Crystal; System; Theory; Remark; E_a from the adsorbed reactant [eV]
*CHCO → *CHC + *O over Mo(110); -; RPBE//rev-vdW-DF2; -; 0.90
the reaction Ru(EtCp)(dmpd)* → Ru(dmpd)* + (EtCp)* on Ru(0001) precovered with 5.0 H per nm²; 1.59 nm² cell, dmpd: 2,4-dimethylpentadienyl; rev-vdW-DF2; "this method missed its lab check on clean surfaces' barriers; the search may have missed a lower arrangement of the layer; DFT didn't follow the whole path; the saddle is mainly another motion than the bond's breaking"; 1.07
reaction Rh(acac)3* → Rh(acac)2* + acac* on Rh(111) precovered with 2.5 CH3 per nm²; 1.57 nm² cell, acac: acetylacetonate; rev-vdW-DF2; "this method missed its lab check on clean surfaces' barriers; the layer rearranges into a higher form than its reference, and a lower one may exist; the search may have missed a lower arrangement of the layer; DFT didn't follow the whole path; the saddle is mainly another motion than the bond's breaking"; 1.02